Crystal & Symmetry & Functional & Remark & Total energy with respect to the Pm configuration with 71% unlike-atom pairs [meV/atom] \\
\hline
ordered Si$_{2}$Ge$_{0.5}$Sn$_{0.5}$C & Cm & LDA & doubtful: it includes the strain energy of another functional's geometry & 109.2 \\